Simulation summary

wurtzite ZnO in P63mc, Bi on Zn's site, charge +2, spin 1/2, about C3v symmetry, nucleus: Zn with 4 O at 1.93 to 2.08 Å, 2.08 Å from the atom with the most spin, mean of 3 alike by PBEsol on HSE06 geometries (remark: another electronic state than HSE06's; not a gapped ground state in this method; the isotropic part lacks core polarization) -> ⁶⁷Zn Fermi contact parameter a -2.24 MHz, axial hyperfine parameter b(⁶⁷Zn) (where A∥ = a + 2b) 0.19 MHz
GaP, complex of Zn on the Ga site and a H interstitial defect, charge -1, spin 1/2, about Cs symmetry, nucleus: Zn with 4 P at 2.33 to 2.42 Å and 1 H at 2.44 Å, part of the defect, 3.89 Å from the atom with the most spin by r²SCAN on HSE06 geometries (remark: this charge is never the stable one; the isotropic part lacks core polarization) -> ⁶⁷Zn Fermi contact parameter a 37.9 MHz, axial hyperfine parameter b(⁶⁷Zn) (where A∥ = a + 2b) 2.19 MHz
C in Fd3̄m, No. 227, substitutional Zn, charge +1, spin 3/2, about Td symmetry, nucleus: Zn with 4 C at 1.82 Å, part of the defect, 1.82 Å from the atom with the most spin by r²SCAN on HSE06 geometries (remark: the isotropic part lacks core polarization) -> ⁶⁷Zn Fermi contact parameter a -44.8 MHz, axial hyperfine parameter b(⁶⁷Zn) (where A∥ = a + 2b) 0.00 MHz
alpha-Al₂O₃ in R3̄c, No. 167, complex of Zn on the Al site and Zn on the Al site, charge -1, spin 1/2, about C1 symmetry, nucleus: Zn with 6 O at 1.92 to 2.16 Å, part of the defect, 2.08 Å from the atom with the most spin by DD-PBE0 on HSE06 geometries (remark: HSE06, which gave the structure, may spread the hole too far; the isotropic part lacks core polarization) -> ⁶⁷Zn Fermi contact parameter a -45.8 MHz, axial hyperfine parameter b(⁶⁷Zn) (where A∥ = a + 2b) 9.92 MHz
cassiterite (SnO₂), complex of Ta on the Sn site and Zn on the Sn site, charge +1, spin 1, about C1 symmetry, nucleus: Zn with 4 O at 1.94 to 2.22 Å, part of the defect, 2.31 Å from the atom with the most spin by HSE (remark: the isotropic part lacks core polarization) -> ⁶⁷Zn Fermi contact parameter a -6.82 MHz, axial hyperfine parameter b(⁶⁷Zn) (where A∥ = a + 2b) 0.35 MHz
InGaZnO₄ in P2/m, No. 10, Rh on the Ga site, Ga and Zn ordered in rows, charge -1, spin 1/2, about Cs symmetry, nucleus: Zn with 4 O at 1.95 to 1.99 Å, 3.14 Å from the atom with the most spin, mean of 2 alike by DD-PBE0 on HSE06 geometries (remark: the isotropic part lacks core polarization) -> ⁶⁷Zn Fermi contact parameter a -5.04 MHz, axial hyperfine parameter b(⁶⁷Zn) (where A∥ = a + 2b) -0.68 MHz